Calculated properties

We ran DFT (PBEsol) on polar orthorhombic zirconium(IV) oxide (under biaxial strain of +1% in the (010) plane, other dimensions fixed) and found that its static dielectric constant is 28.1. In experiments on unstrained ZrO2 (phase not stated), the static permittivity is 24.
When CsK<sub>2</sub>Br<sub>3</sub> [Immm] (at 2 gigapascals) is calculated with DFT (r2SCAN), the static dielectric constant is 4.7.
We ran DFT (PBEsol) on Al6P3As2Sb [P-4m2] (remark: doubtful) and found that its static dielectric constant is 11.5.
When SrPbCl<sub>4</sub> [P4/mmm] is calculated with DFT (LDA), the static dielectric constant is 14.1.
We ran DFT (r2SCAN) on SbPO<sub>5</sub> [P4/nmm] and found that its static dielectric constant is 8.8.
When Cd<sub>4</sub>MgSeTe<sub>4</sub> [I-4m2] is calculated with DFT (PBEsol) (remark: doubtful), the static dielectric constant is 10.9.
When Na<sub>2</sub>HPS<sub>4</sub> [Cm] is calculated with DFT (PBEsol), the static dielectric constant is 7.2.
We ran DFT (PBEsol) on CaBiBS<sub>4</sub> [C2/m] and found that its static dielectric constant is 27.2.
When MgSnAsP [I2<sub>1</sub>2<sub>1</sub>2<sub>1</sub>] is calculated with DFT (PBEsol) (remark: doubtful), the static dielectric constant is 13.2.
When Mg2ZnCdTe4 [Pm] is calculated with DFT (r2SCAN), the static dielectric constant is 8.8.
When CdZnSSe [P-4m2] (using the MgZnSSe cell parameters) is calculated with DFT (PBEsol) (remark: doubtful), the static dielectric constant is 9.8.
When Na<sub>4</sub>HF<sub>3</sub> [Pm-3m] is calculated with DFT (PBEsol), the static dielectric constant is 6.1.